Task: estimate the r²SCAN+U result for triclinic Mn3TaO6 [P1, no. 1].
Answer: net spin moment 0.40 μB/atom

Task: estimate the r²SCAN+U result for CrBrCl [I41md].
Answer: net spin moment 0.00 μB/atom